Simulation summary

crystal  case  method  remark  result
Si₂₇C₁₈O₄₅H₅₄ model of organosilicate glass (SiCOH) with a methyl-to-silicon ratio of 2:3  reaction Si-O + H2 → Si-H + H-O of one molecule with one Si-O bond, for one representative 1.61 Å Si–O bond, attacked Si coordinated by 4 O, leaving O by 2 Si, Si–O–Si angle 145°  r²SCAN on r²SCAN+rVV10 geometries  barely checked against measurements; the glass is a bond-switching model; probably about 0.2 eV too low, to judge by coupled cluster on molecules  transition state energy E_TS (referenced to the free gas and pristine glass) 2.77 eV; E_TS − E(lowest state of the molecule beside the bond) 2.80 eV
clean (0001) facet of Ru  reaction HfCp(NMe2)3 → C11H22HfN3* + H* (by C-H scission; HfCp(NMe2)3 = (cyclopentadienyl)tris(dimethylamido)hafnium) at a full inhibitor layer of acetic acid (bound by AcOH → C2H3O2* + ½ H2; 7.6 per nm²), less one molecule per cell,, slab cell with a surface area of 1.57 nm²  optB88-vdW//r²SCAN+rVV10  not checked against measurements  ΔE‡ relative to the separated reactants 0.67 eV; activation energy E_a referenced to the adsorbed state 1.48 eV; inhibitor-induced shift in transition-state energy (inhibited minus uninhibited surface, each at its best site) 2.85 eV
fluorosilicate glass (SiOF) with 7% F (modelled as Si36F8O68)  reaction Si-O + H2 → Si-H + H-O of one molecule with one Si-O bond, at one 1.62 Å bond picked as typical, with the attacked Si bonded to 4 O, and the leaving O to 2 Si at an angle of 128° to the bond  rev-vdW-DF2 on r²SCAN+rVV10 geometries  barely checked against measurements; the glass is a bond-switching model; probably about 0.2 eV too low, to judge by coupled cluster on molecules; a higher saddle may lie on the way  transition state energy E_TS (referenced to the free gas and pristine glass) 2.57 eV; E_TS − E(lowest state of the molecule beside the bond) 2.71 eV
amorphous Si₃N₄, surface groups: 4.3 NH₂/nm² + 4.3 NH/nm²  reaction [CHO2]* + Mo(CO)6 → [CHO2]Mo(CO)5* + CO at a full inhibitor layer of HCOOH (bound by HCOOH + NH2* → CHO2* + NH3; 4.3 per nm²), slab cell with a surface area of 1.16 nm²  r²SCAN+rVV10  not checked against measurements; an unconfirmed saddle; its edge-sharing tetrahedra may be unusually reactive; one patch of a glass that a learned potential made; the slab has a lower form  ΔE‡ relative to the separated reactants 0.78 eV; activation energy E_a referenced to the adsorbed state 1.35 eV
clean (110) facet of W  reaction SiH3(NSi2H6) → SiH2(NSi2H6)* + H* at a full inhibitor layer of aniline (bound by aniline → C6H6N* + ½ H2; 2.0 per nm²), less one molecule per cell,, slab cell with a surface area of 1.48 nm²  r²SCAN+rVV10  not checked against measurements  ΔE‡ relative to the separated reactants -6.26 eV; activation energy E_a referenced to the adsorbed state 0.02 eV; inhibitor-induced shift in transition-state energy (inhibited minus uninhibited surface, each at its best site) 0.66 eV; final-state energy with products adsorbed, relative to reactants at infinite separation -6.62 eV
amorphous HfO₂ with 6.7×10¹⁴ OH/cm²  reaction Mo(C6H6)2 → Mo(C6H6)* + C6H6, slab cell with a surface area of 1.19 nm²  rev-vdW-DF2//r²SCAN+rVV10  r2SCAN+rVV10 missed its lab check on barriers; a lower path may exist; a structure isn't fully relaxed; one patch of a glass that a learned potential made; the saddle covers only part of the step; the saddle may be that of another motion  ΔE‡ relative to the separated reactants 0.66 eV
clean TiN(100)  reaction Ru(tmm)(CO)3 → Ru(tmm)(CO)2* + CO* (Ru(tmm)(CO)3 = tricarbonyl(trimethylenemethane)ruthenium) at a full inhibitor layer of methanethiol (bound by MeSH → CH3S* + ½ H2; 6.2 per nm²), slab cell with a surface area of 1.78 nm²  r²SCAN+rVV10  not checked against measurements; from a constrained structure, not a true saddle  ΔE‡ relative to the separated reactants 1.17 eV; activation energy E_a referenced to the adsorbed state 1.64 eV; inhibitor-induced shift in transition-state energy (inhibited minus uninhibited surface, each at its best site) 1.94 eV
amorphous Al2O3 with 7.2 OH per nm²  reaction MoCl5 → MoCl4* + Cl* at a full inhibitor layer of 1,2,4-triazole (bound by triazole + OH* → C2H2N3* + H2O; 2.7 per nm²), 1.11 nm² cell  r²SCAN+rVV10  not checked against measurements; from a constrained structure, not a true saddle; one patch of a glass that a learned potential made; the slab has a lower form; the top may be a constrained point on the way into the layer  ΔE‡ relative to the separated reactants -0.74 eV; activation energy E_a referenced to the adsorbed state 0.97 eV; inhibitor-induced shift in transition-state energy (inhibited minus uninhibited surface, each at its best site) 1.02 eV
amorphous SiO₂ with 4.1×10¹⁴ OH/cm²  reaction O-H* + Hf(NMe2)4 → O-Hf(NMe2)3* + HNMe2 (Hf(NMe2)4 = tetrakis(dimethylamido)hafnium) at a full inhibitor layer of 1,3-diisopropylimidazol-2-ylidene (bound by IiPr + H* → C9H17N2*; 0.7 per nm²), slab cell with a surface area of 1.45 nm²  rev-vdW-DF2//r²SCAN+rVV10  not checked against measurements; from a constrained structure, not a true saddle; one patch of a glass that a learned potential made; the slab has a lower form  ΔE‡ relative to the separated reactants -0.96 eV; activation energy E_a referenced to the adsorbed state 0.26 eV
amorphous SiCN:H with a hydrogen content of 39 at.% (simulation cell Si₃₆N₂₂C₂₈H₅₄)  reaction Si-N + HF → Si-F + H-N of one molecule with one Si-N bond, lowest located in a site search for this bond type  PBE0-D3(BJ) on r²SCAN+rVV10 geometries  barely checked against measurements; the glass is a bond-switching model; probably about 0.2 eV too low, to judge by coupled cluster on molecules; the molecule may have easier ways to react  transition state energy E_TS (referenced to the free gas and pristine glass) -0.22 eV
bare Mo(110)  reaction MoO2Cl2 → MoOCl2* + O* at a full inhibitor layer of butanal (bound by butanal → C4H7O* + ½ H2; 5.9 per nm²), less one molecule per cell,, 1.54 nm² cell  optB88-vdW//r²SCAN+rVV10  not checked against measurements; a higher saddle may lie on the way; the inhibitors move aside, over an unknown barrier  ΔE‡ relative to the separated reactants -2.20 eV; inhibitor-induced shift in transition-state energy (inhibited minus uninhibited surface, each at its best site) 2.43 eV
bare C54-TiSi2(001)  reaction HfCl4 → HfCl4* (between the inhibitors) at a full inhibitor layer of (dimethylamino)trimethylsilane (bound by SiMe3(NMe2) → SiC3H9* + C2H6N*; 1.3 per nm²), 1.57 nm² cell  r²SCAN+rVV10  not checked against measurements; the inhibitors move aside, over an unknown barrier; the slab has a lower form; the top may be a constrained point on the way into the layer  ΔE‡ relative to the separated reactants -0.64 eV; activation energy E_a referenced to the adsorbed state 0.02 eV
vitreous Hf₂Si₂O₅N₂  reaction Hf-N + NH3 → Hf-NH2 + H-N of one molecule with one Hf-N bond, averaged over 3 representative bonds  rev-vdW-DF2 on r²SCAN+rVV10 geometries  barely checked against measurements; a learned potential made the glass; probably about 0.2 eV too low, to judge by coupled cluster on molecules; the search is unsure in glasses with a metal; at some sites the attacked bond doesn't fully break; at some sites a higher saddle may lie on the way; at some sites it includes a lasting rearrangement of the glass  transition state energy E_TS (referenced to the free gas and pristine glass) 2.04 eV
hydroxylated m-ZrO₂(-111) with 4.5 bridging OH/nm²  reaction O-H* + HfCl4 → O-HfCl3* + HCl at a full inhibitor layer of (dimethylamino)trimethylsilane (bound by SiMe3(NMe2) + H* → SiC3H9* + C2H7N; 3.0 per nm²), slab cell with a surface area of 1.33 nm²  optB88-vdW//r²SCAN+rVV10  not checked against measurements; a higher saddle may lie on the way; from a constrained structure, not a true saddle; the true top may be higher  ΔE‡ relative to the separated reactants 0.82 eV; activation energy E_a referenced to the adsorbed state 1.28 eV; inhibitor-induced shift in transition-state energy (inhibited minus uninhibited surface, each at its best site) 2.93 eV
organosilicate glass (SiCOH) with one methyl group to three Si (modelled as Si30C10O55H30)  reaction Si-O + HCl → Si-Cl + H-O of one molecule with one Si-O bond, at one 1.63 Å bond picked as typical, with the attacked Si bonded to 3 O and 1 C, and the leaving O to 2 Si at an angle of 144° to the bond  rev-vdW-DF2 on r²SCAN+rVV10 geometries  barely checked against measurements; the glass is a bond-switching model; probably about 0.2 eV too low, to judge by coupled cluster on molecules; the highest of 2 saddles  transition state energy E_TS (referenced to the free gas and pristine glass) 1.53 eV; E_TS − E(lowest state of the molecule beside the bond) 1.22 eV
vitreous TiO₂  reaction Ti-O + H2O → Ti-OH + H-O of one molecule with one Ti-O bond, representative scissile bond of 2.02 Å, attacked Ti center 6-fold coordinated by O, departing O 3-fold by Ti, angled 101° and 138° from that bond  PBE0-D3(BJ) on r²SCAN+rVV10 geometries  barely checked against measurements; a learned potential made the glass; other bonds change too; probably about 0.2 eV too low, to judge by coupled cluster on molecules; the search is unsure in glasses with a metal; the attacked bond doesn't fully break; a higher saddle may lie on the way  transition state energy E_TS (referenced to the free gas and pristine glass) 1.58 eV
amorphous Ta₂O₅ with 4.7×10¹⁴ OH/cm²  reaction Ru(tmm)(CO)3 → Ru(tmm)(CO)2* + CO (Ru(tmm)(CO)3 = tricarbonyl(trimethylenemethane)ruthenium) at a full inhibitor layer of butanethiol (bound by BuSH + OH* → C4H9S* + H2O; 3.1 per nm²), less one molecule per cell,, slab cell with a surface area of 1.27 nm²  rev-vdW-DF2//r²SCAN+rVV10  not checked against measurements; an unconfirmed saddle; one patch of a glass that a learned potential made; the slab has a lower form  ΔE‡ relative to the separated reactants 1.28 eV; activation energy E_a referenced to the adsorbed state 2.17 eV; inhibitor-induced shift in transition-state energy (inhibited minus uninhibited surface, each at its best site) 0.39 eV
clean (111) facet of Pt  reaction Hf(MeCp)2Me2 → Hf(MeCp)2Me* + Me* (Hf(MeCp)2Me2 = dimethylbis(methylcyclopentadienyl)hafnium), slab cell with a surface area of 1.07 nm²  optB88-vdW//r²SCAN+rVV10  r2SCAN+rVV10 missed its lab check on barriers; its electronic state is in doubt  ΔE‡ relative to the separated reactants -1.47 eV
amorphous Si₂N₂O functionalized with NH₂ at 1.7/nm², OH at 3.4/nm² and NH at 3.4/nm²  reaction N-H* + GeCl4 → N-GeCl3* + HCl, slab cell with a surface area of 1.18 nm²  optB88-vdW//r²SCAN+rVV10  r2SCAN+rVV10 missed its lab check on barriers; its edge-sharing tetrahedra may be unusually reactive; one patch of a glass that a learned potential made; the slab has a lower form  ΔE‡ relative to the separated reactants -0.10 eV
clean (111) facet of Cu  reaction [C2H2N3]* + HfCp(NMe2)3 → NMe2* + [C2H2N3]Hf(C5H5)(NMe2)2* (HfCp(NMe2)3 = (cyclopentadienyl)tris(dimethylamido)hafnium) at a full inhibitor layer of 1,2,4-triazole (bound by triazole → C2H2N3* + ½ H2; 5.4 per nm²), slab cell with a surface area of 1.48 nm²  rev-vdW-DF2//r²SCAN+rVV10  not checked against measurements; a structure isn't fully relaxed; from a constrained structure, not a true saddle  ΔE‡ relative to the separated reactants 1.99 eV; activation energy E_a referenced to the adsorbed state 3.18 eV
clean (0001) facet of Co  reaction C6H6N* + H2 → aniline + H* at a full inhibitor layer of aniline (bound by aniline → C6H6N* + ½ H2; 2.0 per nm²), slab cell with a surface area of 1.47 nm²  RPBE//r²SCAN+rVV10  r2SCAN+rVV10 missed its lab check on layers' densities and losses  ΔE‡ relative to the separated reactants 0.64 eV; largest on-path barrier, referenced to a local minimum along the path 0.56 eV; final-state energy with products adsorbed, relative to reactants at infinite separation -0.50 eV; E(separated products) − E(separated reactants) -1.46 eV; product desorption energy -0.96 eV